[r2SCAN] ScAl (P4/mmm) (remark: metallic, and in good metals electrons carry most of the heat): bulk/shear modulus ratio = 1.63, longitudinal sound velocity vL = 6.92 km/s, shear sound velocity = 4.02 km/s, Debye-averaged speed of sound = 4.46 km/s, TD = 494 K, minimum lattice thermal conductivity κ_min = 1.2 W m-1 K-1
[r2SCAN+U] Mo6Fe6LaSr11O36 (P1): bulk/shear modulus ratio = 2.73, longitudinal sound velocity vL = 6.54 km/s, shear sound velocity = 3.24 km/s, Debye-averaged speed of sound = 3.64 km/s, TD = 468 K, minimum lattice thermal conductivity κ_min = 1.4 W m-1 K-1
[r2SCAN] Sm4Co3Ga16 (P4/mmm) (remark: metallic, and in good metals electrons carry most of the heat): bulk/shear modulus ratio = 1.43, longitudinal sound velocity vL = 4.84 km/s, shear sound velocity = 2.91 km/s, Debye-averaged speed of sound = 3.22 km/s, TD = 368 K, minimum lattice thermal conductivity κ_min = 0.88 W m-1 K-1
[r2SCAN] AuVTi (P4/nmm) (remark: metallic, and in good metals electrons carry most of the heat): bulk/shear modulus ratio = 2.53, longitudinal sound velocity vL = 4.46 km/s, shear sound velocity = 2.27 km/s, Debye-averaged speed of sound = 2.54 km/s, TD = 299 K, minimum lattice thermal conductivity κ_min = 0.78 W m-1 K-1
[r2SCAN] Al4RhEuSi2 (P4/mmm) (remark: metallic, and in good metals electrons carry most of the heat): bulk/shear modulus ratio = 1.77, longitudinal sound velocity vL = 5.98 km/s, shear sound velocity = 3.39 km/s, Debye-averaged speed of sound = 3.77 km/s, TD = 429 K, minimum lattice thermal conductivity κ_min = 1.0 W m-1 K-1
[r2SCAN] Al2RhTi3C (Fd-3m) (remark: metallic, and in good metals electrons carry most of the heat): bulk/shear modulus ratio = 1.60, longitudinal sound velocity vL = 7.79 km/s, shear sound velocity = 4.55 km/s, Debye-averaged speed of sound = 5.04 km/s, TD = 626 K, minimum lattice thermal conductivity κ_min = 1.6 W m-1 K-1
[r2SCAN+U] BaMgCrF7 (P21/c): bulk/shear modulus ratio = 1.87, longitudinal sound velocity vL = 4.97 km/s, shear sound velocity = 2.78 km/s, Debye-averaged speed of sound = 3.09 km/s, TD = 392 K, minimum lattice thermal conductivity κ_min = 1.1 W m-1 K-1
[r2SCAN+rVV10] InBiSeS2 (P21/m): bulk/shear modulus ratio = 1.80, longitudinal sound velocity vL = 3.25 km/s, shear sound velocity = 1.84 km/s, Debye-averaged speed of sound = 2.05 km/s, TD = 205 K, minimum lattice thermal conductivity κ_min = 0.44 W m-1 K-1
[r2SCAN] Zn5Mn3 (Cmmm) (remark: metallic, and in good metals electrons carry most of the heat): bulk/shear modulus ratio = 2.14, longitudinal sound velocity vL = 4.52 km/s, shear sound velocity = 2.43 km/s, Debye-averaged speed of sound = 2.71 km/s, TD = 334 K, minimum lattice thermal conductivity κ_min = 0.89 W m-1 K-1
[r2SCAN] Ag2CdO4 (I41/a): bulk/shear modulus ratio = 2.72, longitudinal sound velocity vL = 4.94 km/s, shear sound velocity = 2.46 km/s, Debye-averaged speed of sound = 2.76 km/s, TD = 355 K, minimum lattice thermal conductivity κ_min = 1.0 W m-1 K-1
[r2SCAN+U] MnGa2O4 (Fd-3m): bulk/shear modulus ratio = 2.66, longitudinal sound velocity vL = 7.00 km/s, shear sound velocity = 3.50 km/s, Debye-averaged speed of sound = 3.93 km/s, TD = 529 K, minimum lattice thermal conductivity κ_min = 1.6 W m-1 K-1
[r2SCAN+rVV10] SnCdCu2Te2Se2 (Fmm2): bulk/shear modulus ratio = 2.76, longitudinal sound velocity vL = 3.75 km/s, shear sound velocity = 1.86 km/s, Debye-averaged speed of sound = 2.08 km/s, TD = 207 K, minimum lattice thermal conductivity κ_min = 0.46 W m-1 K-1
[r2SCAN] CrSi4P4 (P1) (remark: metallic, and in good metals electrons carry most of the heat): bulk/shear modulus ratio = 1.34, longitudinal sound velocity vL = 8.02 km/s, shear sound velocity = 4.91 km/s, Debye-averaged speed of sound = 5.42 km/s, TD = 627 K, minimum lattice thermal conductivity κ_min = 1.5 W m-1 K-1
[r2SCAN+U] NiZnAs2O7 (P21/c): bulk/shear modulus ratio = 2.59, longitudinal sound velocity vL = 6.01 km/s, shear sound velocity = 3.03 km/s, Debye-averaged speed of sound = 3.40 km/s, TD = 441 K, minimum lattice thermal conductivity κ_min = 1.3 W m-1 K-1
[r2SCAN] Ni3TeSe (P21/m) (remark: metallic, and in good metals electrons carry most of the heat): bulk/shear modulus ratio = 2.15, longitudinal sound velocity vL = 4.16 km/s, shear sound velocity = 2.23 km/s, Debye-averaged speed of sound = 2.49 km/s, TD = 294 K, minimum lattice thermal conductivity κ_min = 0.76 W m-1 K-1
[r2SCAN] Al4MnY (Pmma) (remark: metallic, and in good metals electrons carry most of the heat): bulk/shear modulus ratio = 1.36, longitudinal sound velocity vL = 6.69 km/s, shear sound velocity = 4.08 km/s, Debye-averaged speed of sound = 4.51 km/s, TD = 515 K, minimum lattice thermal conductivity κ_min = 1.2 W m-1 K-1
[r2SCAN+rVV10] C9H6CrO3 (P21/m): bulk/shear modulus ratio = 2.16, longitudinal sound velocity vL = 3.41 km/s, shear sound velocity = 1.83 km/s, Debye-averaged speed of sound = 2.04 km/s, TD = 277 K, minimum lattice thermal conductivity κ_min = 0.82 W m-1 K-1
[r2SCAN] CrCa4N4 (P-1): bulk/shear modulus ratio = 2.12, longitudinal sound velocity vL = 6.97 km/s, shear sound velocity = 3.75 km/s, Debye-averaged speed of sound = 4.19 km/s, TD = 505 K, minimum lattice thermal conductivity κ_min = 1.3 W m-1 K-1
[r2SCAN] Ti5VRu4 (P4/mmm) (remark: metallic, and in good metals electrons carry most of the heat): bulk/shear modulus ratio = 1.87, longitudinal sound velocity vL = 6.52 km/s, shear sound velocity = 3.64 km/s, Debye-averaged speed of sound = 4.06 km/s, TD = 493 K, minimum lattice thermal conductivity κ_min = 1.3 W m-1 K-1
[r2SCAN] Ho3CuGeS7 (P63): bulk/shear modulus ratio = 2.02, longitudinal sound velocity vL = 4.37 km/s, shear sound velocity = 2.38 km/s, Debye-averaged speed of sound = 2.66 km/s, TD = 291 K, minimum lattice thermal conductivity κ_min = 0.69 W m-1 K-1
[r2SCAN] Gd3Co2Ge4 (C2/m) (remark: metallic, and in good metals electrons carry most of the heat): bulk/shear modulus ratio = 1.63, longitudinal sound velocity vL = 4.51 km/s, shear sound velocity = 2.62 km/s, Debye-averaged speed of sound = 2.91 km/s, TD = 323 K, minimum lattice thermal conductivity κ_min = 0.76 W m-1 K-1
[r2SCAN] AlCuSc (Imma) (remark: metallic, and in good metals electrons carry most of the heat): bulk/shear modulus ratio = 1.63, longitudinal sound velocity vL = 6.45 km/s, shear sound velocity = 3.75 km/s, Debye-averaged speed of sound = 4.16 km/s, TD = 490 K, minimum lattice thermal conductivity κ_min = 1.2 W m-1 K-1
[r2SCAN] CoLiRb2H6 (P-3m1): bulk/shear modulus ratio = 1.57, longitudinal sound velocity vL = 3.52 km/s, shear sound velocity = 2.07 km/s, Debye-averaged speed of sound = 2.29 km/s, TD = 284 K, minimum lattice thermal conductivity κ_min = 0.74 W m-1 K-1
[r2SCAN] Pd6GeSb2 (P-62m) (remark: metallic, and in good metals electrons carry most of the heat): bulk/shear modulus ratio = 5.74, longitudinal sound velocity vL = 4.07 km/s, shear sound velocity = 1.53 km/s, Debye-averaged speed of sound = 1.74 km/s, TD = 202 K, minimum lattice thermal conductivity κ_min = 0.61 W m-1 K-1
[r2SCAN] In9Pd2La3 (Immm) (remark: metallic, and in good metals electrons carry most of the heat): bulk/shear modulus ratio = 1.97, longitudinal sound velocity vL = 3.72 km/s, shear sound velocity = 2.05 km/s, Debye-averaged speed of sound = 2.28 km/s, TD = 233 K, minimum lattice thermal conductivity κ_min = 0.51 W m-1 K-1
[r2SCAN] Sc7Sb2Te2 (Imm2) (remark: metallic, and in good metals electrons carry most of the heat): bulk/shear modulus ratio = 2.09, longitudinal sound velocity vL = 4.81 km/s, shear sound velocity = 2.60 km/s, Debye-averaged speed of sound = 2.90 km/s, TD = 300 K, minimum lattice thermal conductivity κ_min = 0.67 W m-1 K-1
[r2SCAN] Zn6ZrSc5 (Cmmm) (remark: metallic, and in good metals electrons carry most of the heat): bulk/shear modulus ratio = 1.87, longitudinal sound velocity vL = 5.28 km/s, shear sound velocity = 2.95 km/s, Debye-averaged speed of sound = 3.29 km/s, TD = 370 K, minimum lattice thermal conductivity κ_min = 0.89 W m-1 K-1
[r2SCAN+rVV10] Ag2InAsSe4 (P1): bulk/shear modulus ratio = 2.33, longitudinal sound velocity vL = 3.13 km/s, shear sound velocity = 1.64 km/s, Debye-averaged speed of sound = 1.83 km/s, TD = 193 K, minimum lattice thermal conductivity κ_min = 0.44 W m-1 K-1
[r2SCAN] CuCdF4 (I4/mcm): bulk/shear modulus ratio = 2.84, longitudinal sound velocity vL = 5.17 km/s, shear sound velocity = 2.53 km/s, Debye-averaged speed of sound = 2.84 km/s, TD = 368 K, minimum lattice thermal conductivity κ_min = 1.1 W m-1 K-1
[r2SCAN+rVV10] CaCsSb (P4/nmm): bulk/shear modulus ratio = 2.19, longitudinal sound velocity vL = 2.89 km/s, shear sound velocity = 1.54 km/s, Debye-averaged speed of sound = 1.72 km/s, TD = 147 K, minimum lattice thermal conductivity κ_min = 0.27 W m-1 K-1
[r2SCAN] Al2BiSbO8 (Cmmm): bulk/shear modulus ratio = 1.80, longitudinal sound velocity vL = 7.42 km/s, shear sound velocity = 4.20 km/s, Debye-averaged speed of sound = 4.67 km/s, TD = 631 K, minimum lattice thermal conductivity κ_min = 1.8 W m-1 K-1
[r2SCAN] Y3Zr4 (P63/m) (remark: metallic, and in good metals electrons carry most of the heat): bulk/shear modulus ratio = 2.32, longitudinal sound velocity vL = 4.27 km/s, shear sound velocity = 2.24 km/s, Debye-averaged speed of sound = 2.50 km/s, TD = 248 K, minimum lattice thermal conductivity κ_min = 0.54 W m-1 K-1